trigonal divanadium nitride (P-31m, trigonal), O_i diffusion, at the highest saddle for 3D diffusion, O coordinated by 6 V, host N displaced off lattice sites / r²SCAN / ħω_min of the three O normal modes (frozen host) 59 meV / intermediate ħω of the three localized O modes in a rigid host lattice 63 meV / highest O vibrational frequency ħω in the rigid-lattice approximation 76 meV
hexagonal rhenium (P63/mmc, hexagonal), O_i diffusion, rate-limiting transition state for 3D diffusion, O adjacent to 4 Re / r²SCAN / lower local-mode energy ħω_⊥ of oxygen transverse to the path (frozen host) 72 meV / ħω of O (stiffer of two modes perpendicular to the path, fixed host) 85 meV